Simulation summary

| Crystal | System | Method | Remark | Result |
|---|---|---|---|---|
| otherwise clean GaN(10-10) | band of the bend of GaH bonded to three N (mixed with the skeletal bend at NH bonded to three Ga; one mode per cell) at the reacting site before the step H* + H* → H2(g) (at two bonded surface atoms (Ga-H and N-H)), 1.3 nm² surface cell | PBEsol | - | harmonic frequency 615 cm-1 |
| alpha-cristobalite SiO2 (101) surface carrying 4.9 × 10¹⁴ single silanols/cm² | gain peak (mostly the O-H stretch of hydrogen-bonded OH bonded to Si; the higher in wavenumber of 2 such) in the infrared difference spectrum (after less before, reacting groups only, field normal to the surface, 20 cm-1 line width) of the step O-H* + Mo(NtBu)2(NMe2)2 → O-Mo(NtBu)2(NMe2)* + HNMe2, 1.6 nm² surface cell | r2SCAN+rVV10 | such values missed their lab check in r2SCAN+rVV10; the product may have lower forms | harmonic frequency 3608 cm-1 |
| 4H-carborundum | defect pair of titanium incorporated on the silicon sublattice and interstitial carbon (Ti(Si)–C(i)), 4H polytype, charge 0, Cs symmetry, local vibrational mode: the 2nd highest of 3, an asymmetric Si-C-Ti stretch | r2SCAN | may lie within the host's longitudinal optical band | harmonic vibrational frequency 991 cm-1; vibrational frequency in the harmonic approximation with the defect's C labelled as ¹³C rather than ¹²C 974 cm-1 |
| (OH + H)/Si(100)-(2×1) with one pair on every dimer and all pairs oriented alike along the row | band of the bend of SiH bonded to three Si (2 modes per cell) at the reacting site before the step O-H* + HfCl4 → O-HfCl3* + HCl, 1.2 nm² surface cell | rev-vdW-DF2 | - | intensity-weighted centroid of the harmonic frequencies 588 cm-1 |